Computed values

Crystal  Case  Theory  Remark  Peak cross-section of the O K-edge absorption (1st of 3 peaks) [Mb]  Peak cross-section of the O K-edge absorption (2nd of 3 peaks) [Mb]  Peak cross-section of the O K-edge absorption (3rd of 3 peaks) [Mb]
amorphous multicomponent oxide with In, Ga and Zn cations in a mole ratio of 2:1:3  O atom (neighbours In at 2.03 Å (which has 6 O), In at 2.19 Å (6 O), In at 2.20 Å (6 O), In at 2.35 Å (5 O)), defect-free quenched configuration #2, spectral broadening 1 eV, measured ZnO peak used as the energy calibration standard  r2SCAN with a full core hole  not checked against measurements; a learned potential made the glass  1.17  0.82  0.64